DFT results

formula, symmetry, case, functional, volume [Å^3/atom]
Pb2CdSSe2, I4mm, -, HSE06, 27
Y3ZnAl2, P4/mmm, -, PET-OMat-S (machine-learned potential), 23
SrAg2PbS4, I-42m, -, r²SCAN, 24
AuIn5, P4/mmm, -, PET-OMat-S (machine-learned potential), 26
Sn7Ge3PbSi, P3m1, at 4.5 GPa, HSE06, 29
CaClI, C2/m, +1.5% [001] uniaxial strain, PBEsol+D3, 32
Cs2Se, Fm-3m, -, PBEsol, 48
MnHfSb2, P-3m1, -, SevenNet-0 (machine-learned potential), 23
PdInSn, Ima2, -, r²SCAN, 21
CdIn2GeSb4, I-42m, -, PET-OMat-S+D3(BJ) (machine-learned potential), 33
PtIr2Cu3, P-6m2, +2.25% biaxial strain in the (0001) plane, PBEsol, 14
Sc2InAl3N6, P-3m1, -0.8% biaxial strain in the (0001) plane, PET-OMAD-S (machine-learned potential), 10